Computed values

[r2SCAN] V3CrMgS8 (space group R3m) (remark: has imaginary modes): frequency of the most unstable phonon mode = -192 1/cm, phonon cutoff frequency = 435 1/cm
[r2SCAN] Ag3AsSe3 (space group R3c) (remark: has imaginary modes): frequency of the most unstable phonon mode = -15 1/cm, phonon cutoff frequency = 248 1/cm
[r²SCAN+U] Mo2InYO8 (space group P-3m1) (remark: has imaginary modes): frequency of the most unstable phonon mode = -65 1/cm, phonon cutoff frequency = 970 1/cm
[r2SCAN] Y3GeO7 (space group C222_1) (remark: has imaginary modes): frequency of the most unstable phonon mode = -47 1/cm
[r²SCAN+U] ZrFe2Ba3O9 (space group P-3m1) (remark: has imaginary modes): frequency of the most unstable phonon mode = -101 1/cm
[r2SCAN] RuTiSrO6 (space group P2) (remark: has imaginary modes): frequency of the most unstable phonon mode = -136 1/cm
[r2SCAN] HfBaN2 (space group I-42d) (remark: has imaginary modes): frequency of the most unstable phonon mode = -18 1/cm, phonon cutoff frequency = 818 1/cm
[r2SCAN] cubic struvite analogue CsMgAsO4·6H2O (remark: has imaginary modes): frequency of the most unstable phonon mode = -62 1/cm, phonon cutoff frequency = 3361 1/cm